Computed values

With r2SCAN+rVV10, we obtain for a wurtzite Al0.67Sc0.33N(0001) thin-film capacitor with its top and bottom Mo(110) electrodes shorted together (8 cation planes thick, ordered alloy with zigzag chains of the rarer cation, bcc Mo strained to fit the film, abrupt single-domain model, with 1/3 N added for each outermost cation at its top interface, polarized away from the top interface, at the interface that the polarization points toward) (remark: not checked against measurements; an electrode reconstructed) an area-normalised count of contacts from film scandium to electrode molybdenum of 18.1 per nm², a minimum Sc(film)–Mo(electrode) interatomic distance d_min of 2.77 Å and an average Sc(film)–Mo(electrode) contact distance of 3.49 Å.